Simulation summary

With r2SCAN+rVV10, we obtain for the reaction [C7H5O2]* + MoCl5 → Cl* + [C7H5O2]MoCl4* at a full inhibitor layer of benzoic acid (bound by PhCOOH + OH* → C7H5O2* + H2O; 4.5 per nm²), less one molecule per cell, on amorphous Al₂O₃ with 7.2 OH/nm² (1.11 nm² of surface per supercell) (remark: not checked against measurements; from a constrained structure, not a true saddle; one patch of a glass that a learned potential made; the slab has a lower form) a transition-state energy relative to the separated reactants of 1.38 eV and an activation barrier from the adsorbed state of 2.14 eV.
With rev-vdW-DF2//r2SCAN+rVV10, we obtain for the reaction O-H* + HfCp(NMe2)3 → O-Hf(C5H5)(NMe2)2* + HNMe2 (HfCp(NMe2)3 = (cyclopentadienyl)tris(dimethylamido)hafnium) at a full inhibitor layer of benzotriazole (bound by benzotriazole + OH* → C6H4N3* + H2O; 4.2 per nm²) on amorphous HfO₂ with 6.7 OH/nm² (1.19 nm² of surface per supercell) (remark: not checked against measurements; a surface atom is drawn up, over an unknown barrier; from a constrained structure, not a true saddle; one patch of a glass that a learned potential made) a transition-state energy relative to the separated reactants of 3.63 eV, an activation barrier from the adsorbed state of 4.46 eV and a ΔE‡ shift of the TS level by the inhibitor (inhibited − uninhibited, best site on each) of 5.03 eV.
Calculations on the reaction O-[C3H9Si]* + HfCl4 → O-HfCl3* + [C3H9Si]Cl at a full inhibitor layer of (dimethylamino)trimethylsilane (bound by SiMe3(NMe2) + H* → SiC3H9* + C2H7N; 2.5 per nm²), less one molecule per cell, on low-cristobalite SiO₂(101) carrying 4.9 single (non-geminal) silanols per nm² (1.63 nm² of surface per supercell) with ωB97M-V//r2SCAN+rVV10 (remark: not checked against measurements) yield a transition-state energy relative to the separated reactants of 0.77 eV, an activation barrier from the adsorbed state of 2.00 eV, an E(adsorbed products) − E(separated reactants) of -0.91 eV and a ΔE, separated reactants → separated products of -0.23 eV.
With r2SCAN+rVV10, we obtain for the reaction MoO2Cl2 → MoO2Cl2* (between the inhibitors) at a full inhibitor layer of p-toluidine (bound by toluidine → C7H8N* + ½ H2; 5.6 per nm²), less one molecule per cell, on bare TiN(100) slab (1.78 nm² of surface per supercell) (remark: not checked against measurements; the top may be a constrained point on the way into the layer) a transition-state energy relative to the separated reactants of 0.84 eV and an activation barrier from the adsorbed state of 1.42 eV.
With optB88-vdW//r2SCAN+rVV10, we obtain for the reaction Ru(acac)3 → Ru(acac)2* + acac* (Ru(acac)3 = tris(acetylacetonato)ruthenium) on clean ruthenium (0001) surface (1.57 nm² of surface per supercell) (remark: r2SCAN+rVV10 missed its lab check on barriers; a higher saddle may lie on the way) a transition-state energy relative to the separated reactants of -2.91 eV.
With r2SCAN+rVV10, we obtain for the reaction Ru(tmm)(CO)3 → Ru(CO)3* + tmm* (Ru(tmm)(CO)3 = tricarbonyl(trimethylenemethane)ruthenium) at a full inhibitor layer of octylphosphonic acid (bound by OctPO3H2 → PC8H18O3* + ½ H2; 5.4 per nm²) on clean copper (111) surface (1.48 nm² of surface per supercell) (remark: not checked against measurements; a structure isn't fully relaxed; a surface atom is drawn up, over an unknown barrier; from a constrained structure, not a true saddle; its electronic state is in doubt; the inhibitors move aside, over an unknown barrier) a transition-state energy relative to the separated reactants of 4.42 eV, an activation barrier from the adsorbed state of 4.76 eV and a ΔE‡ shift of the TS level by the inhibitor (inhibited − uninhibited, best site on each) of 4.96 eV.
Calculations on the reaction MoCl5 → MoCl4* + Cl* at a full inhibitor layer of 1-octanethiol (bound by OctSH → C8H17S* + ½ H2; 6.1 per nm²) on clean tungsten (110) surface (1.48 nm² of surface per supercell) with optB88-vdW//r2SCAN+rVV10 (remark: not checked against measurements; the top may be a constrained point on the way into the layer) yield a transition-state energy relative to the separated reactants of 4.34 eV and a ΔE‡ shift of the TS level by the inhibitor (inhibited − uninhibited, best site on each) of 10.34 eV.
Calculations on the reaction [C6H5O]* + Ru(EtCp)2 → EtCp* + [C6H5O]Ru(EtCp) (Ru(EtCp)2 = bis(ethylcyclopentadienyl)ruthenium) at a full inhibitor layer of phenol (bound by phenol → C6H5O* + H*; 1.7 per nm²) on amorphous Si₃N₄ surface with 4.3 NH₂ nm⁻² and 4.3 NH nm⁻² (1.16 nm² of surface per supercell) with HSE06-D3(BJ)//r2SCAN+rVV10 (remark: not checked against measurements; from a constrained structure, not a true saddle; its edge-sharing tetrahedra may be unusually reactive; one patch of a glass that a learned potential made; the slab has a lower form) yield a transition-state energy relative to the separated reactants of 4.77 eV and an activation barrier from the adsorbed state of 5.97 eV.
Calculations on the reaction O-H* + HfCl4 → O-HfCl3* + HCl at a full inhibitor layer of 3-hexyne (bound by hexyne + H* → C6H11*; 2.8 per nm²) on wurtzite CoO(0001) with 5.7 bridging OH per nm² (a model of native cobalt oxide) (1.40 nm² of surface per supercell) with HSE06-D3(BJ)//r2SCAN+rVV10 (remark: not checked against measurements; from a constrained structure, not a true saddle; the true top may be higher) yield a transition-state energy relative to the separated reactants of 0.38 eV, an activation barrier from the adsorbed state of 0.82 eV and a ΔE‡ shift of the TS level by the inhibitor (inhibited − uninhibited, best site on each) of 3.09 eV.